First-principles data

r2SCAN+U run on FeBaSi4O10 (P4/ncc) finished: magnetisation μ_0M = 0.20 T